Crystal  Symmetry  System  Functional  Remark  Result
Cu2 Ga2 Mg1 Sc1  P-3m1  -  PBEsol  -  bulk modulus B 85 GPa
Se10 Sn2 Ti1 Zr2  P3m1  neutral titanium-on-zirconium antisite defect (site 2 of 2), 45-atom supercell  r2SCAN+D3(BJ)  -  mean outward NN displacement Δr around the defect -0.095 Å; maximum host-atom displacement 0.100 Å
Li2OsCl6  R-3  Al substituting for Os, 1 in 4  HSE06+D3(BJ)  -  average DOS within approximately ±0.4 eV of the Fermi level 0.102 states/eV per atom; spin polarization P close to the Fermi level -99.98 %; net spin magnetic moment per cell 7 μB; largest atomic spin magnetic moment 1.581 μB
Ba2 Mg1 O6 Sb1  Fm-3m  bismuth dopant on an antimony site, substitution level 1/4  r²SCAN  -  lattice parameter a 8.234 Å; average bond length at the dopant site (6 nearest neighbors) 2.081 Å; relative change in volume per atom 1.459 %
Ag2 Ba1 Ga1 Ge1  -  thin (100)-oriented layer, around 9 Å in thickness, indices relative to the ordered structure's axes, outermost Ag exchanged for Zn  PBEsol  -  work function φ 3.49 eV
Cr2 W1  -  thin (001)-oriented layer, roughly 13 Å in thickness, outermost Cr sites occupied by Mn  r²SCAN  -  work function φ 3.86 eV
Ga3BN2P2  P3m1  -  HSE06  -  average DOS within approximately ±0.2 eV of the Fermi level 0.035 states/eV per atom
Al1 As3 In4 Sb2  Cm  -  r2SCAN+D4  -  calculated VBM–CBM gap 0.00 eV
Hf1 Nb1 Se3 Te1  Pm  -  BEEF-vdW  -  average DOS within approximately ±0.4 eV of the Fermi level 0.515 states/eV per atom
Au2 Ba1 Bi1 Sb1(100) surface  P4/nmm  film 4.9 angstroms in thickness  r²SCAN  doubtful  work function φ 3.33 eV
Cu1 Hf1 Zn1(11-20) surface  P-6m2  film 12.8 angstroms in thickness  r²SCAN  -  surface energy σ 1.95 J m-2
F6 Mn2 Sn1  P-31m  neutral manganese monovacancy, 27-atom host supercell, chemical potentials taken from the elemental phases  r2SCAN+rVV10  -  ΔEf 2.44 eV
VTa2NbC4  R3m  (11-20) surface, 4.6 Å film  r2SCAN+SOC  doubtful: it includes the strain energy of another functional's geometry  surface energy σ 3.44 J m-2
Ga2 In2 P1 Sb3(11-20) surface  P3m1  film 10.8 angstroms in thickness  r²SCAN  -  electron affinity χ 3.83 eV
La1 O1 P1 Zn1(100) surface  P4/nmm  film 8.0 angstroms in thickness  PBEsol  -  valence band maximum below the vacuum level 3.94 eV
HfSnS4  -  P substituting for S (next to 1 Hf and 2 Sn) in a sheet, 12.5% P  HISS  doubtful  electron affinity χ 5.63 eV
Pb7 S4 Se3  Cm  antimony dopant on a lead site (site 7 of 7), substitution level 1/21  HSE06  doubtful: it includes the strain energy of another functional's geometry  ΔE_sub 1.58 eV
NbW3Se7Te  P3m1  I substituting for Se (site 4 of 7), 1 in 21  TM  doubtful: it includes the strain energy of another functional's geometry  ΔE_sub 0.19 eV
Cd1 Hg6 Te8 Zn1  P1  -  BEEF-vdW  -  Hg3ZnTe4–Hg3CdTe4 mixing energy (Pc endmembers as reference) 0.412 meV atom⁻¹
Ca1 Cu1 La1 Te3(010) surface  P2_1/m  film 4.3 angstroms in thickness  PBEsol  -  electron affinity χ 3.42 eV
U4ReOsAl6  P-3m1  -  r²SCAN  doubtful  volume 18.8 A^3/atom
F6 Li1 Na1 Te1  P312  -  WC  -  volume 13.8 A^3/atom
Cd2 Rb2 S1 Se2(110) surface  C2/m  film 8.1 angstroms in thickness  PBEsol  -  valence band maximum below the vacuum level 4.29 eV
Hf1 Ni3 Zn2  P-3m1  -  optPBE-vdW  -  average DOS within approximately ±0.4 eV of the Fermi level 0.608 states/eV per atom
C1 Ge1 V2  R3m  -  LDA  -  average DOS within approximately ±0.2 eV of the Fermi level 0.674 states/eV per atom; mean carrier speed at the Fermi energy 3.024 10⁵ m/s
Ca1 In8 La1 Y2  R3m  -  BLYP  -  average DOS within approximately ±0.4 eV of the Fermi level 0.611 states/eV per atom
Mg5 Ni1 O6  C2/m  neutral oxygen monovacancy (site 2 of 2), 36-atom supercell  RS-DDH  doubtful  calculated largest energy gap near the Fermi level 2.869 eV
Cd2 Pb4 Se5 Te1  P-3m1  -  optB88-vdW  -  bulk modulus B 48 GPa
Ge1 Ir1 Ti1  P-62c  lead dopant on a germanium site, substitution level 1/12  r2SCAN+SOC  doubtful: the average over energy may be far from the value at the Fermi level itself, and can even change the other way  average DOS within approximately ±0.4 eV of the Fermi level 0.359 states/eV per atom
Hf2 S7 Se1 Zr2  Cm  2D slab, layer count 2  LDA  -  valence band maximum below the vacuum level 6.34 eV
Mg4LaCu  P-62m  neutral Mg-on-La antisite, 54-atom cell, from the pure elements  HSE06  doubtful: it includes the strain energy of another functional's geometry  ΔEf 1.37 eV
Ca1 Pd3 Sb4 Sr2  P-4m2  neutral antimony-on-palladium antisite defect (5-fold site), 30-atom supercell  PBEsol  -  average DOS within approximately ±0.4 eV of the Fermi level 0.423 states/eV per atom